First-principles data

We ran r²SCAN on an In atom (bonded to 5 O at 2.05 to 2.34 Å) in amorphous phase of InGaZnO4 (270 K/ps quench) (quenched structure 5, no defects) (remark: such values missed their lab check, which had only other elements; a learned potential made the glass) and found that its QCC C_Q for In-115 is 155 MHz and its EFG asymmetry parameter η is 0.64.